First-principles data

trigonal Ni<sub>2</sub>TeS<sub>3</sub> in P-3m1 was studied in r2SCAN+rVV10, where its largest site-resolved magnetic moment equals 0.41 μ_B, its volume magnetization μ<sub>0M</sub> equals 0.00 T, its modulus of the electron spin polarization P(E<sub>F</sub>) equals 0.00 % and its min(E<sub>non</sub>-FM) − E<sub>FM</sub> equals -5 meV per magnetic atom.

trigonal CsSbP<sub>2</sub>S<sub>6</sub> in P3 was studied in r2SCAN+rVV10, where its magnetization M equals 0.00 μB/atom.

beta-molybdenum digermanide in I4/mmm was studied in r²SCAN, where its magnetization M equals 0.00 μB/atom.

Co2Ge3Te3 in R-3 was studied in r2SCAN+rVV10, where its magnetization M equals 0.00 μB/atom.

Ag2PdPtS4 in Cmmm was studied in r²SCAN, where its magnetization M equals 0.00 μB/atom.

Within Eliashberg theory (on r2SCAN's linear response, with PBEsol's spin-orbit correction), tetragonal Sn<sub>4</sub>Th in P4/mmm (spin-orbit: if heavy) is found to have an isotropic Eliashberg T<sub>c</sub> (r2SCAN, SOC-corrected where applicable) of 4.2 K, an anisotropic Eliashberg T<sub>c</sub> (r2SCAN, with any spin-orbit correction) of 4.5 K, a r2SCAN electron-phonon coupling constant λ including any spin-orbit correction of 0.90, a r2SCAN logarithmically averaged phonon energy ħω_log, with the spin-orbit coupling correction if any of 7.7 meV, an electronic heat capacity coefficient calculated with r2SCAN, after any correction for spin-orbit interaction of 13.84 mJ/(mol K²) and a clean-limit λ<sub>L</sub> (r2SCAN, SOC-corrected where applicable) of 56 nm.

Within HSE, tetragonal Mg<sub>2</sub>Bi<sub>2</sub>CaSi<sub>3</sub>O<sub>12</sub> in I4<sub>1</sub>/acd is found to have a mean atomic volume of 11.5 Å³/atom.

CuAu-ordered Ga<sub>2</sub>SbAs in P-4m2 was studied in G₀W₀@r2SCAN, with spin-orbit coupling where it matters, averaged at 300 K, over all directions, where its ⟨m<sub>h</sub>*⟩ (G₀W₀) equals 0.30 mₑ.